amorphous ZrO2, N atom occupying an O site (NO) by hybrid DFT (HSE06) (remark: this method failed its lab check; a learned potential made the glass) => standard deviation of the (+1/0) trap level above EV among sites 0.35 eV, standard deviation of the (0/-1) trap level above EV among sites 0.45 eV, standard deviation of the (+1/-1) trap level above EV among sites 0.37 eV
amorphous WO3, S atom occupying an O site (SO) by hybrid DFT (HSE06) (remark: this method failed its lab check; a learned potential made the glass; the carrier often lies away from the defect) => standard deviation of the (0/-1) trap level above EV among sites 0.26 eV
amorphous Y2O3, interstitial Na by hybrid DFT (HSE06) (remark: this method failed its lab check; a learned potential made the glass; the carrier often lies away from the defect) => standard deviation of the (+1/0) trap level above EV among sites 0.14 eV
amorphous In2O3, Fe atom occupying an In site (FeIn) by hybrid DFT (HSE06) (remark: this method failed its lab check; a learned potential made the glass) => standard deviation of the (+1/0) trap level above EV among sites 0.23 eV